Computed values

## Sr2RuGa (R3m), (0001) plane strained biaxially by -1.5%
MS-PBEl results
density of states within about 0.2 eV of the Fermi level: 0.775 states/eV per atom
mean Fermi velocity: 3.899 10⁵ m/s
energy relative to the unstrained cell: 5.124 meV/atom
mean in-plane stress, positive in tension: -1.670 GPa

## Co4Rh (I4/m), +2% (001) biaxial strain, out-of-plane dimension fixed
DFT-LDA results
density of states within about 0.2 eV of the Fermi level: 1.448 states/eV per atom
spin polarisation near the Fermi level: -53.99 %
largest spin moment on one atom: 1.720 μB

## CaRhGeSi2 (I4mm), constrained to the SrRhGeSi2 lattice
AM05 results
density of states within about 0.2 eV of the Fermi level: 0.383 states/eV per atom

## La2YO3 (P-3m1)
DFT-LDA results
density of states within about 0.2 eV of the Fermi level: 0.442 states/eV per atom

## NbPd4 (I4/m), (001) plane strained biaxially by -1%
r2SCAN meta-GGA results
density of states within about 0.2 eV of the Fermi level: 0.725 states/eV per atom
energy relative to the unstrained cell: 1.905 meV/atom
mean in-plane stress, positive in tension: -1.992 GPa

## VRu2 (Immm), (100) plane strained biaxially by -0.8%
rev-vdW-DF2 results
density of states within about 0.2 eV of the Fermi level: 1.385 states/eV per atom
mean Fermi velocity: 3.351 10⁵ m/s

## BaNiSn3 (I4mm), +2% (001) biaxial strain, out-of-plane dimension fixed
HSE06 hybrid DFT results
density of states within about 0.2 eV of the Fermi level: 0.340 states/eV per atom
energy relative to the unstrained cell: 9.048 meV/atom
mean in-plane stress, positive in tension: 2.662 GPa

## MgScPdCu (F-43m)
DFT-LDA results
density of states within about 0.2 eV of the Fermi level: 0.623 states/eV per atom
mean Fermi velocity: 5.736 10⁵ m/s

## Pt2GeSi (Fm-3m), on the lattice of Ru2GeSi
MS2 results
density of states within about 0.2 eV of the Fermi level: 0.294 states/eV per atom
mean Fermi velocity: 10.35 10⁵ m/s

## SrMgGaGe2 (I-4m2)
HSE06 hybrid DFT results
density of states within about 0.2 eV of the Fermi level: 0.297 states/eV per atom
shear modulus (Hill average): 19.04 GPa
Young's modulus (Hill average): 50.80 GPa
elastic constant C11: 86.96 GPa
elastic constant C12: 26.31 GPa
elastic constant C13: 38.30 GPa

## Ni4TeS3 (Pm), +1.5% uniaxial strain along [100], other dimensions held
TM results
density of states within about 0.2 eV of the Fermi level: 0.749 states/eV per atom

## LaAuZn (P-6m2)
WC results
density of states within about 0.2 eV of the Fermi level: 0.675 states/eV per atom
mean Fermi velocity: 4.580 10⁵ m/s

## ZrWIr6 (P4/mmm), on the lattice of TaWIr6
WC results
density of states within about 0.2 eV of the Fermi level: 0.382 states/eV per atom

## Rh2Sn3Si (Fmm2)
BEEF-vdW results
density of states within about 0.2 eV of the Fermi level: 0.420 states/eV per atom

## YFe2Ga2C (P4/mmm)
DFT (PBEsol) results
density of states within about 0.2 eV of the Fermi level: 0.602 states/eV per atom
shear modulus (Hill average): 115.8 GPa
Young's modulus (Hill average): 283.3 GPa
elastic constant C11: 370.8 GPa
elastic constant C12: 109.1 GPa
elastic constant C13: 87.77 GPa

## ordered Ta1.5Nb0.5WAg (Pmm2), constrained to the Ta3NbW2Ru2 lattice
HISS+SOC results
density of states within about 0.2 eV of the Fermi level: 0.563 states/eV per atom